Calculated properties

With rev-vdW-DF2, we obtain for the dissociation of adsorbed SiH4 into adsorbed SiH3 and adsorbed H on the Si-terminated (011) surface of PtSi (b < a < c setting) precovered with 10.1 F per nm² (1.58 nm² of surface per periodic cell) (remark: this method missed its lab check on clean surfaces' barriers; the surface itself rearranges; the layer rearranges into a lower form than its reference; an adsorbed state may be short-lived; it may split as it lands; the layer has a lower arrangement that the search missed; counts from the reactant's rearranged layer; the top may be too high, as its layer is in a higher form than the reactant's; may include a further rebuilding of the surface; the barrier may be too low, as DFT didn't follow the whole path) a forward activation barrier from the adsorbed reactant of 0.85 eV.
With r2SCAN on HSE06 geometries, we obtain for Fe substituting for Ga complexed with B substituting for Ga in alpha-GaN (charge 0, spin 5/2, about C1 symmetry, nucleus: Ga with 4 N at 1.94 to 1.95 Å, 3.22 Å from the atom with the most spin) an atomic spin population (Voronoi partitioning) of 0.011 electrons.
Calculations on a surface Si atom (bonded to 2 Si and 4 Ti, and to C of the adsorbate; 0.2 Å above the adsorbate-free surface's top heavy atom) beside intact adsorbed CH3 on bare TiSi2 (001) substrate (C54 phase) (areal coverage of 0.64 per square nanometer) with r2SCAN on r2SCAN+rVV10 geometries (remark: the thin slab distorts; the surface is metastable, as it has a lower form) yield a ground-state q_Bader(Si) of 0.18 e and a Si Bader charge (core-hole state, incl. hole charge) of -0.52 e.
Calculations on the reaction O-Si(SiCl3)Cl2* + H2O → O-Si(SiCl3)Cl(OH)* + HCl (co-reactant's ligand exchange; following O-H* + Si2Cl6 → O-Si(SiCl3)Cl2* + HCl; the grafted Si is bonded to one O and two OH of the surface; SiCl3 = trichlorosilyl) on α-Al2O3(0001) bearing 15.3 bridging OH per nm² (hydroxylated) (calculated in a cell of 1.37 square nanometers) with transition-state theory on RPBE//r2SCAN+rVV10 (remark: r2SCAN+rVV10 missed its lab check on barriers; the saddle may be that of another motion) yield a lg(r/s⁻¹) per vacant site for reaction from the gas phase at 100 °C and 1 Torr of 2.0, a lg(r/s⁻¹) per vacant site for reaction from the gas phase at 200 °C and 1 Torr of 2.1, a lg(r/s⁻¹) per vacant site for reaction from the gas phase at 300 °C and 1 Torr of 2.2, a lg(r/s⁻¹) per vacant site for reaction from the gas phase at 400 °C and 1 Torr of 2.3, a base-10 logarithm of the forward reaction rate constant (s⁻¹) from the adsorbed complex at 100 °C of 7.2 and a base-10 logarithm of the forward reaction rate constant (s⁻¹) from the adsorbed complex at 200 °C of 8.3.
Calculations on an O atom (bonded to 3 Ga; 2.93 Å from the defect) at an O vacancy holding one H (charge +1; as H on metal; the missing O was bonded to 3 Ga; nearest metals Ga at 1.9 Å, Ga at 1.9 Å, Ga at 2.2 Å, Ga at 3.2 Å and Ga at 3.4 Å) in amorphous Ga2O3 with LAK on r2SCAN geometries (remark: such values missed their lab check; a learned potential made the glass) yield a C_Q (e²qQ/h) of ¹⁷O of 6.30 MHz.
With rev-vdW-DF2, we obtain for AlH(CH3) adsorbed on an Al3Sc(111) surface terminated by aluminum and scandium and already carrying 3.0 cyclopentadienyl ligands per square nanometer (2.03 nm² of surface per periodic cell) (remark: this method missed its lab check on clean surfaces; the surface itself rearranges; may include a further rebuilding of the surface) a formation energy from bulk Al and gaseous CH4 of -0.19 eV.
With r²SCAN, we obtain for an In atom (neighbours O at 2.05, 2.11, 2.19, 2.23 and 2.34 Å; H at 2.13 Å; nearest metal Zn at 3.01 Å; 2.13 Å from the defect) at an O vacancy holding one H (charge 0; as H on metal; the missing O was bonded to 2 In and 1 Zn; nearest metals In at 2.1 Å, Zn at 2.2 Å, In at 2.4 Å, Ga at 3.1 Å and Ga at 3.8 Å) in amorphous InGaZnO4 of low density (4.75 g/cm³) (remark: not checked against measurements; a learned potential made the glass; it may ionize in a larger cell; this method's Ga and In couplings were 30 to 70% too small in two measured radicals; the isotropic part lacks core polarization; this form is never the stable one in HSE06) an A_iso(¹¹⁵In) of 147 MHz, a principal hyperfine parameter A_ii of ¹¹⁵In (smallest in magnitude) of 140 MHz, an intermediate-magnitude principal value of the ¹¹⁵In hyperfine tensor of 141 MHz and a principal value of A(¹¹⁵In) with the largest magnitude of 162 MHz.
With optB88-vdW on rev-vdW-DF2 geometries, we obtain for an ordered monolayer of the sulfonic acid C8H18O3S (R-SO3H → RSO3* + ½ H2, R = octyl) on adsorbate-free TiN(100) (packing density 3.2 molecules/nm², 2 per supercell) (remark: this kind of calculation missed its lab check; such changes were mostly too negative; noisy by about 0.05 eV) a coating-induced work function change of 0.46 eV.
With TASK, we obtain for interstitial H near the monoclinic ZrO2(001)/amorphous SiO2 interface (0.7 Å inside a-SiO2 from interface 1, coordinated by 1 O (q = +1) or 1 Si (q = -1)) (remark: one site in one model; one charge is only metastable; its depth differs with its charge; the same calculation in HSE06 missed its lab check) a thermodynamic transition level ε(+1/0) referenced to the valence band maximum of monoclinic ZrO2 of 5.66 eV.
With r2SCAN+rVV10, we obtain for the reaction Si-O + HF → Si-F + H-O of one molecule with one Si-O bond in amorphous La2Si2O7 (at one 1.61 Å bond picked as typical, with the attacked Si bonded to 4 O, and the leaving O to 1 Si and 3 La at angles of 94°, 96° and 145° to the bond, at the transition state) (remark: a learned potential made the glass; other bonds change too; the attacked bond doesn't fully break) a r(Si_attacked–O_leaving) of 1.66 angstrom, a distance between the attacked Si and the F of the molecule of 2.59 angstrom, a distance of the transferred hydrogen atom from the molecule's fluorine atom of 1.45 angstrom and a separation between the departing oxygen and the hydrogen being transferred of 1.06 angstrom.
Calculations on the gas-phase dissociative electron attachment e⁻ + MoCl4(NCMe) → MoCl3(NCMe)⁻ (rearranged) + Cl (NCMe: acetonitrile) with ωB97M-V//ωB97X-D3(BJ) (remark: not checked against measurements) yield a thermochemical threshold E_th(0 K) of 0.85 eV.
With HSE06 on r2SCAN geometries, we obtain for an In atom (neighbours O at 2.10, 2.11, 2.13, 2.21 and 2.29 Å; nearest metal Zn at 3.19 Å; 4.59 Å from the defect) at an O vacancy holding one H (charge 0; as H on metal; the missing O was bonded to 1 Ga and 3 Zn; nearest metals Zn at 1.5 Å, Zn at 1.9 Å, Zn at 2.3 Å, Ga at 2.5 Å and In at 3.6 Å) in a-InGaZnO (In:Ga:Zn = 1:3:6) (remark: not checked against measurements; a learned potential made the glass; it may ionize in a larger cell; this method's Ga and In couplings were 30 to 70% too small in two measured radicals; the isotropic part lacks core polarization; this form is never the stable one in HSE06) an A_iso(¹¹⁵In) of 167 MHz, a principal hyperfine parameter A_ii of ¹¹⁵In (smallest in magnitude) of 162 MHz, an intermediate-magnitude principal value of the ¹¹⁵In hyperfine tensor of 162 MHz and a principal value of A(¹¹⁵In) with the largest magnitude of 177 MHz.
Calculations on the gas-phase ligand exchange RuOF4 + SiH2I2 → RuOF3I + SiH2FI with r2SCAN-D4//ωB97X-D3(BJ) (remark: not checked against measurements) yield an enthalpy of reaction at 298 K of -124.1 kJ mol⁻¹.
With r2SCAN on r2SCAN+rVV10 geometries, we obtain for the reaction Ge-Se + HBr → Ge-Br + H-Se of one molecule with one Ge-Se bond in amorphous phase of GeSe2 (minimum over the sampled bonds of this type) (remark: barely checked against measurements; a learned potential made the glass; probably about 0.2 eV too low, to judge by coupled cluster on molecules) an energy of the transition state with respect to the separated reactants (free molecule and glass) of 0.47 eV.
Calculations on a Zn atom (bonded to 4 O; 2.73 Å from the defect) at an O vacancy holding two H (charge +2; as one H on metal and a hydroxyl; the missing O was bonded to 1 In and 3 Zn; nearest metals Zn at 1.7 Å, In at 1.9 Å, Zn at 2.2 Å, Zn at 2.7 Å and In at 3.3 Å) in amorphous indium zinc oxide with an atomic In:Zn ratio of 1:2 with HSE06 on r2SCAN geometries (remark: such values missed their lab check; a learned potential made the glass; the sign means little, as η is near 1) yield a ⁶⁷Zn quadrupole coupling constant (C_Q) of 11.3 MHz.
With ωB97M-V//ωB97X-D3(BJ), we obtain for the gas-phase proton-transfer reaction ScCl2I + HI → ScClI2 + HCl (remark: this method missed its lab check on transition metals' reaction enthalpies) an enthalpy of reaction at 298 K of 13.9 kJ mol⁻¹, a Gibbs free energy of the products relative to the reactants at 100 °C and 1 bar of 15.4 kJ mol⁻¹, a Gibbs free energy of the products relative to the reactants at 200 °C and 1 bar of 16.0 kJ mol⁻¹, a Gibbs free energy of the products relative to the reactants at 300 °C and 1 bar of 16.6 kJ mol⁻¹ and a Gibbs free energy of the products relative to the reactants at 400 °C and 1 bar of 17.2 kJ mol⁻¹.
Calculations on carbon interstitial at the coincident-site interface joining Al3Sc(111) to the N-terminated WC-type TaN(0001) face (area per solute 0.87 nm², supercell with 1:4 surface cells, rotation angle 0°, in-plane strains in TaN of -1.6% and -1.6%) with RPBE (remark: the same calculation in r2SCAN missed its lab check; an idealized interface, with no sites tried inside the TaN; the conductor would break within itself first; the fracture surfaces are metastable) yield a Rice-Wang strengthening energy per solute atom (positive = strengthening, negative = embrittling), solute remaining on the TaN surface of 0.18 eV.
With HSE, we obtain for Cl on O's site in amorphous In-Ga-Zn oxide (In:Ga:Zn = 3:2:1) (remark: a learned potential made the glass; not checked against measurements) a standard deviation across sites of the reaction energy ΔE for V_O (q = +2) + ½Cl2 → filled vacancy (q = +1) at E_F = E_CBM of 0.53 eV.
With LC-ωPBE-D3(BJ)/SMD//B3LYP-D4, we obtain for Si nitride Si-N scission by HF (SiF3-NHSiH3 cluster, aqueous phase) (2 added explicit waters, c(etchant) = 1 mol/L, along the associative path) (remark: this method missed its lab check; rough, as its top isn't a saddle; ωB97M-V's Si-N barriers are far below those from measured etch rates) an overall free-energy barrier ΔG‡ (25 °C, largest climb from the reactants or any earlier minimum) of 48.1 kJ mol⁻¹ and a log10 of the Eyring rate constant per bond (s⁻¹) at 25 °C and 1 M etchant of 4.4.
With r2SCAN on r2SCAN+rVV10 geometries, we obtain for one CO2 molecule in amorphous phase of As2Se3 (deepest energy well in a single cell, centered 2.54 Å from the closest atom of the undisturbed matrix, with a closest contact of 2.93 Å between O and As) (remark: not checked against measurements; a learned potential made the glass) an E_sol (vs. free gas, < 0 if bound) of 0.15 eV.
Calculations on an In atom (with a share of the trapped electrons; neighbours O at 2.10, 2.10 and 2.14 Å; nearest metal Zn at 2.59 Å; 3.96 Å from the defect) at interstitial H (charge -1; as a hydroxyl; nearest metals Zn at 2.6 Å, Zn at 2.6 Å, In at 2.6 Å, In at 2.8 Å and In at 2.8 Å) in a-InGaZnO (In:Ga:Zn = 2:1:3) with HSE06 ΔSCF on r2SCAN geometries (remark: not checked against measurements; a learned potential made the glass; it may ionize in a larger cell; metals trap two of the electrons, and in HSE06 such forms are almost never as stable as charge +1; includes a lasting rearrangement of the glass; without the cell's charged background, about 0.2 eV higher per unit of positive charge) yield a XPS chemical shift ΔE_b of the In 3d level relative to its mean in the defect-free film of -0.94 eV.
With optB88-vdW on rev-vdW-DF2 geometries, we obtain for an ordered monolayer of the aminosilane C16H21NSi (O-H* + R-SiMe2(NMe2) → O-SiMe2R* + HNMe2, R = biphenyl-4-yl) on fully OH-capped 4H-SiC(0001) surface, one OH per topmost Si (remark: not checked against measurements; on the hexagonally stacked one of this polytype's two terraces; a small difference, which magnifies errors; at one density or more, the reference surface relaxed to a lower form) an incremental reaction energy per added molecule (2.04 → 2.44 nm⁻², negative if exothermic) of 0.8 eV.
Calculations on the band of the Si-N stretch of NH2 bonded to Si (mixed with the motion of the slab's own bonds; the higher in wavenumber of 2 such; 2 modes per cell) at the reacting site after the step N-HfCl(NH2)2* + NH3 → N-Hf(NH2)3* + HCl (earlier: HfCl4 binds at N-H and loses Cl as HCl, then NH3 replaces the grafted group's Cl with NH2, releasing HCl (twice)) on β-Si3N4(0001) functionalized with NH2 at 6.0/nm² and NH at 6.0/nm² (cell covering 1.5 square nanometres) with rev-vdW-DF2 (remark: such values missed their lab check in r2SCAN+rVV10; the product may have lower forms; less sure, as it couples to atoms that were held) yield an intensity-weighted harmonic frequency ΣI_iω_i/ΣI_i of 832 1/cm.
With LAK on r2SCAN geometries, we obtain for a Zn atom (bonded to 4 O; 3.44 Å from the defect) at an O vacancy holding two H (charge 0; as two H on metals; the missing O was bonded to 4 Zn; nearest metals Zn at 1.7 Å, Zn at 2.0 Å, Zn at 2.1 Å, Zn at 2.6 Å and In at 3.1 Å) in amorphous indium zinc oxide with an atomic In:Zn ratio of 1:5 (remark: such values missed their lab check; a learned potential made the glass) a ⁶⁷Zn quadrupole coupling constant (C_Q) of 15.1 MHz.